Simulation summary

Task: estimate the DFT-HSE06 result for Ba3SrO3 [R3m] (remark: doubtful: it includes the strain energy of another functional's geometry).
Answer: alloy formation enthalpy from the P-43m parent compounds Ba4O3 and Sr4O3 7.462 meV/atom